Crystal	Space group	Theory	SOC-induced valence-band spin splitting [meV]	Valence-band spin-splitting constant [eV Å]	Spin-splitting energy ΔE (CB) [meV]	Coefficient α of the linear-in-k spin splitting in the conduction band [eV Å]
SbClF8	P-1	r²SCAN+SOC	0.00	0.00	0.00	0.00